## anatase titanium dioxide, Cr_{Ti} center, charge 0, spin 1, about C2v symmetry, nucleus: Cr with 6 O at 1.77 to 2.06 Å, part of the defect and with the most spin
DFT-HSE06 results
remark: transition-metal guests' couplings missed their lab check; the orbital term is left out, and may be large
⁵³Cr A-tensor principal component of smallest magnitude: 3.55 MHz
intermediate-magnitude principal value of the ⁵³Cr hyperfine tensor: 43.0 MHz
⁵³Cr A-tensor principal component of largest magnitude: 43.4 MHz
core spin-polarisation contribution to the ⁵³Cr Fermi contact term: 57.6 MHz

## WO₂* → WO* + O* on Si-terminated tetragonal WSi₂(112) with 12.1 O/nm² preadsorbed, 1.24 nm² of surface per periodic cell
harmonic transition-state theory on optB88-vdW//rev-vdW-DF2 results
remark: the same calculation in rev-vdW-DF2 missed its lab check on clean surfaces' barriers; the surface itself rearranges; the layer rearranges into a higher form than its reference, and a lower one may exist; an adsorbed state may be short-lived; may include a further rebuilding of the surface; no saddle, and the path may rise further
log₁₀ of the forward rate constant kf (s⁻¹) at 200 °C: -10.4
log₁₀ of the forward rate constant kf (s⁻¹) at 300 °C: -6.4
log₁₀ of the forward rate constant kf (s⁻¹) at 400 °C: -3.7

## wurtzite aluminum nitride, Sc_{Al}-Zr_{Al} associate, charge 0, spin 1/2, about C1 symmetry, nucleus: Al with 4 N at 1.86 to 1.91 Å, 3.08 Å from the atom with the most spin
DFT-HSE06 results
remark: the isotropic part lacks core polarization
isotropic hyperfine parameter a for ²⁷Al: -3.09 MHz
²⁷Al anisotropic hyperfine constant b (A∥ = a + 2b): 4.00 MHz

## reaction Si(OH)₂(OSiH₃)(CH₂NH₂) + H₂O → Si(OH)₃(CH₂NH₂) + SiH₃(OH) in aqueous solution, 1 mol dm⁻³ in pure water, undissociated forms, no explicit solvent
PBE0-D3(BJ)/SMD//B3LYP-D4 results
remark: checked against only a few measurements
ΔG at 25 °C: 6.8 kJ/mol

## 4H-SiC(0001):H (1 H per top Si), gain peak (mostly the antisymmetric C-H stretch of CH3 bonded to N; the lower in wavenumber of 2 such) in the infrared difference spectrum (after less before, reacting groups only, field normal to the surface, 20 cm-1 line width) of the step Si-H* + Hf(NMe2)4 → Si-Hf(NMe2)3* + HNMe2, cell covering 1.0 square nanometres
r2SCAN+rVV10 results
remark: the product may have lower forms
harmonic vibrational wavenumber ν̃: 2986 cm^-1

## In-doped antipolar orthorhombic Pbca ZrO₂ with 6.25% In on the cation sites and 1.56% charge-compensating O vacancies on the O sites, lattice-matched to the polar phase's (111) plane under +2% biaxial strain, own minimum-energy orientation, cation disorder from a single Zr₃₀In₂O₆₃ SQS
HSE06 on r2SCAN+rVV10 geometries results
remark: not checked against measurements
computed energy band gap (counting any defect levels): 5.0 eV

## gas-phase reaction BH₂CH₃ + H₂ → BH₃ + CH₄
transition-state theory with Eckart tunneling on ωB97M-V//ωB97X-D3(BJ) results
remark: this method missed its lab check on rates
log10 k_HPL at 100 °C (k in cm³/molecule/s): -23.0
log10 k_HPL at 200 °C (k in cm³/molecule/s): -20.9
log10 k_HPL at 300 °C (k in cm³/molecule/s): -19.5
log10 k_HPL at 400 °C (k in cm³/molecule/s): -18.4

## product complex (PC) for RhCl₃ + HBr → RhBrCl₂ + HCl (protolysis, gas phase), total electron spin 0
ωB97X-D3(BJ) results
distance between the H and Cl atoms that become bonded in the reaction: 1.30 Å
Mayer bond index of the H-Cl bond that the reaction creates: 0.91

## 3-layer stack of BN in Ab Ca Ab stacking, site order: bottom to top, uppercase = anion
optB86b-vdW results
remark: not checked against measurements; this method probably binds layers somewhat too strongly
interlayer adhesion energy per interface: 24.99 meV/Å²

## a free-standing (101) film of 8 cation layers cut from polar orthorhombic (Pca21) HfO2, polar axis c, with 3 HF taken up on each face per 36 Å² cell
one-shot HSE06 on r2SCAN+rVV10 orbitals and geometries results
remark: not checked against measurements; it may have no barrier to the lower form; sensitive to the arrangement of H; only metastable; the k-mesh can miss a band edge
ionization energy (IE) of the surface toward which the polarization points: 6.04 eV
EA (positive polar face): 1.07 eV

## Ag on Nb's site in amorphous Ni60Nb40, mean over sites
PBEsol on r2SCAN geometries results
remark: the same calculation in r2SCAN missed its lab check; a learned potential made the glass; only 2 sites gave a value; sites were chosen for an easy hop of the host's atom
excess activation energy of vacancy-mediated hopping over Nb's own (hop barrier difference less vacancy binding): 0.01 eV

## polar orthorhombic (Pca21) HfO2 with La on 6.25% of the cation sites and Ta on 6.25% of the cation sites, (001) film at -2% biaxial strain, one quasi-random Hf28La2Ta2O64 cell, uniform polarization reversal with the polar and spacer layers swapping roles
r2SCAN+rVV10 results
mean anion–cation relative displacement: 0.588 Å
effective anion charge averaged over the switching path: -2.03 e

## clean VN(100), recoil ejection of N from the surface, primary knock-on atom N, 0.09 Å deeper than the outermost atom, 5 N–V bonds to the slab, directed along the normal toward vacuum, 0.67 nm² cell, 0 K
DFT-r2SCAN results
remark: not checked against measurements; r2SCAN probably overstates the slab's magnetism
energy required to fully detach neutral N without re-optimisation of any atomic positions: 7.15 eV

## bare C54-TiSi2(001), Ti atom (bonded to 4 O, and to 2 Si of the surface) of intact adsorbed Ti(OiPr)4, coverage 0.64 per nm²
r2SCAN on r2SCAN+rVV10 geometries results
remark: the thin slab distorts; the surface is metastable, as it has a lower form
ground-state Bader charge of Ti: 1.98 e
net Bader charge of the core-ionized titanium atom, core-hole charge included: 1.61 e
extra electrons in the adsorbate's Bader volumes with the core hole relative to the ground state (overestimate of charge transfer): 1.18

## diffusion of germanium along the Σ3 (111)[11̄0] symmetrical tilt grain boundary in face-centered cubic copper
RPBE results
remark: the same calculation in r2SCAN missed its lab check
segregation energy from the energetically most favorable site in bulk copper (negative if exothermic): 0.00 eV

## gas-phase dissociative ionization e⁻ + Pt(OH)(hfac) → Pt(hfac)⁺ + OH + 2 e⁻, hfac: hexafluoroacetylacetonato
B2GP-PLYP-D3(BJ)//ωB97X-D3(BJ) results
remark: not checked against measurements
thermochemical threshold Eth(0 K): 11.63 eV